Calculated properties

compound	symmetry	case	theory	remark	result
Hf<sub>2</sub>C (hafnium carbide)	P4<sub>2</sub>/mnm	-	DFT (r2SCAN)	-	ρ<sub>calc</sub> 12.51 g/cm3; energy above the lowest-energy combination of other phases 71 meV atom⁻¹; cohesive energy E<sub>c</sub> 7.48 eV atom⁻¹; electronic DOS g(E<sub>F</sub>) 0.51 per eV per atom
hexagonal Os(0001) on a cubic BaSe(100) substrate	-	-	r2SCAN+rVV10 with HSE06 band edges	this method failed a lab check: a barrier's change between two metals on one substrate	E<sub>c</sub> − E<sub>F</sub> at the interface 0.278 eV; E<sub>F</sub> − E<sub>v</sub> at the interface 2.39 eV
hexagonal NbSe<sub>2</sub>(0001) deposited on tetragonal CuGaTe<sub>2</sub>(103)	-	-	r2SCAN+rVV10	-	shortest distance across the interface 2.34 Å; interfacial dipole energy 0.949 eV
orthorhombic In<sub>4</sub>Se<sub>3</sub>(010) deposited on hexagonal SrCuAs(10-10)	-	-	r2SCAN+rVV10	-	interface separation energy 0.469 J m⁻²; shortest distance across the interface 2.54 Å; interfacial dipole energy 0.443 eV
cubic PrH<sub>2</sub>(111) on a trigonal MgBr<sub>2</sub>(0001) substrate	-	-	r2SCAN+rVV10 with HSE06 band edges	this method failed a lab check: a barrier's change between two metals on one substrate; 4f levels left out	E<sub>c</sub> − E<sub>F</sub> at the interface 0.0219 eV; E<sub>F</sub> − E<sub>v</sub> at the interface 5.44 eV
cubic Pt(110) deposited on cubic PtIn<sub>2</sub>(110), fit 4	-	-	r2SCAN+rVV10	-	interface separation energy 3.24 J m⁻²; shortest distance across the interface 2.55 Å; interfacial contact potential 1.05 eV
cubic Cr(111) deposited on rhombohedral Sb<sub>2</sub>Te<sub>3</sub>(0001)	-	-	r2SCAN+rVV10	-	shortest distance across the interface 2.72 Å; interfacial dipole energy -0.651 eV
P-43m Cu3NbSe4(110) on F-43m InP(110)	-	-	r2SCAN+rVV10 with HSE06 band edges	-	band offset VBM(Cu<sub>3</sub>NbSe<sub>4</sub>) − VBM(InP) 0.129 eV; band offset CBM(Cu<sub>3</sub>NbSe<sub>4</sub>) − CBM(InP) 0.896 eV
orthorhombic Sr<sub>2</sub>Sn(100) deposited on orthorhombic ZrO<sub>2</sub>(100)	-	-	r2SCAN+rVV10	-	interface separation energy 0.887 J m⁻²; shortest distance across the interface 2.42 Å; interfacial dipole energy -1.28 eV
cubic Nb(111) deposited on cubic HoMg(111), fit 4	-	-	r2SCAN+rVV10	-	interface separation energy 3.05 J m⁻²; shortest distance across the interface 2.80 Å; interfacial contact potential 1.06 eV
SrTi<sub>0.75</sub>Ge<sub>0.25</sub>O<sub>3</sub>/AgTaO<sub>3</sub> on a (001) SrTi<sub>0.75</sub>Ge<sub>0.25</sub>O<sub>3</sub> substrate	-	-	a dielectric-dependent hybrid with spin–orbit coupling	-	band offset VBM(SrTi<sub>0.75</sub>Ge<sub>0.25</sub>O<sub>3</sub>) − VBM(AgTaO<sub>3</sub>) -0.434 eV; theoretical energy gap of SrTi<sub>0.75</sub>Ge<sub>0.25</sub>O<sub>3</sub> 3.64 eV; theoretical energy gap of AgTaO<sub>3</sub> 3.24 eV
SiO<sub>2</sub>(100) (P4<sub>3</sub>2<sub>1</sub>2) deposited on rhombohedral Sb<sub>2</sub>Te<sub>3</sub>(0001)	-	-	r2SCAN+rVV10	-	interface separation energy 0.818 J m⁻²; shortest distance across the interface 2.20 Å; interfacial dipole energy 1.41 eV
monolayer phosphorene stacked on monolayer In2Se3-oct	-	-	r2SCAN+rVV10 with HSE06 band edges	unreliable, as it has next to no gap	band offset CBM(phosphorene) − CBM(In<sub>2</sub>Se<sub>3</sub>-oct) 1.23 eV
cubic LiZnP(110) deposited on cubic ThO<sub>2</sub>(110)	-	-	r2SCAN+rVV10	-	interface separation energy 1.59 J m⁻²; shortest distance across the interface 1.93 Å; interfacial dipole energy 2.08 eV
P63/mmc V2AlC(0001) on Pmn21 Cu2CdGeS4(010)	-	-	r2SCAN+rVV10	this method failed a lab check: work of separation	interface separation energy 3.04 J m⁻²
hexagonal SrP(10-10) deposited on tetragonal CuGaS<sub>2</sub>(101)	-	-	r2SCAN+rVV10	-	interface separation energy 1.17 J m⁻²; shortest distance across the interface 2.34 Å; interfacial dipole energy -2.11 eV
cubic CsCl(110) deposited on trigonal SiO<sub>2</sub>(10-11), fit 2	-	-	r2SCAN+rVV10	-	shortest distance across the interface 2.12 Å
cubic Au(111) on a trigonal SrMg<sub>2</sub>As<sub>2</sub>(0001) substrate	-	-	r2SCAN+rVV10 with HSE06 band edges	this method failed a lab check: a barrier's change between two metals on one substrate	E<sub>c</sub> − E<sub>F</sub> at the interface 1.03 eV; E<sub>F</sub> − E<sub>v</sub> at the interface 0.831 eV
SiGe(001)–NbC interface	-	-	r2SCAN with HSE06 band edges	this method failed a lab check: a barrier's change between two nitrides or other such compounds on Si or Ge	E<sub>c</sub> − E<sub>F</sub> at the interface 0.632 eV; E<sub>F</sub> − E<sub>v</sub> at the interface 0.402 eV
wurtzite-derived ZnSiN<sub>2</sub>	-	-	HSE06 with spin-orbit coupling where it matters, at 300 K	-	n-type DOS effective mass m<sub>d</sub>* at the HSE06 level 0.35 m_0
orthorhombic ScSi(010) deposited on tetragonal Co<sub>2</sub>B(110)	-	-	r2SCAN+rVV10	-	interface separation energy 3.85 J m⁻²; shortest distance across the interface 2.40 Å; interfacial contact potential -2.11 eV
cubic Au(110) deposited on hexagonal MnSb(10-10), fit 2	-	-	r2SCAN+rVV10	-	interface separation energy 1.82 J m⁻²; shortest distance across the interface 2.68 Å; interfacial contact potential 0.382 eV
tetragonal NbPd<sub>3</sub>(001) deposited on cubic CaS(100)	-	-	r2SCAN+rVV10	this method failed a lab check: work of separation	interface separation energy 2.13 J m⁻²
Cr3Si on ZnSe(110)	-	-	r2SCAN with HSE06 band edges	this method failed a lab check: a barrier's change between two contacts on one III–V crystal; this method failed a lab check: a barrier's change between two nitrides or other such compounds on Si or Ge	E<sub>c</sub> − E<sub>F</sub> at the interface 0.910 eV; E<sub>F</sub> − E<sub>v</sub> at the interface 1.38 eV
monolayer phosphorene stacked on monolayer HfS<sub>2</sub>	-	-	r2SCAN+rVV10 with HSE06 band edges	-	band offset CBM(phosphorene) − CBM(HfS<sub>2</sub>) 0.948 eV
Fd-3m ZnAl2O4(110) on Fd-3m ZnGa2O4(110)	-	-	r2SCAN+rVV10 with HSE06 band edges	-	band offset VBM(ZnAl<sub>2</sub>O<sub>4</sub>) − VBM(ZnGa<sub>2</sub>O<sub>4</sub>) 0.130 eV; band offset CBM(ZnAl<sub>2</sub>O<sub>4</sub>) − CBM(ZnGa<sub>2</sub>O<sub>4</sub>) 1.75 eV
cubic Cu(110) deposited on orthorhombic Si<sub>2</sub>CN<sub>4</sub>(100)	-	-	r2SCAN+rVV10	this method failed a lab check: work of separation	interface separation energy 1.44 J m⁻²
cubic Cu(100) deposited on cubic SrN<sub>2</sub>O<sub>6</sub>(100)	-	-	r2SCAN+rVV10	-	shortest distance across the interface 2.07 Å; interfacial dipole energy -0.0446 eV
MgMo/a-HfO<sub>2</sub> interface	-	-	r2SCAN with HSE06 band edges	a learned potential made the glass; doubtful	E<sub>F</sub> − E<sub>v</sub> at the interface 4.54 eV
orthorhombic SrSn(010) deposited on cubic MgO(100)	-	-	r2SCAN+rVV10	-	shortest distance across the interface 2.62 Å; interfacial dipole energy 0.629 eV
NiTeO<sub>4</sub>	P2<sub>1</sub>/c	(11-1) facet	r2SCAN+U	-	surface energy σ 1.07 J m⁻²
monoclinic Lu<sub>2</sub>WO<sub>6</sub>(001) deposited on rhombohedral InF<sub>3</sub>(10-14)	-	-	r2SCAN+rVV10	-	interface separation energy 2.69 J m⁻²; shortest distance across the interface 2.03 Å; interfacial dipole energy -2.83 eV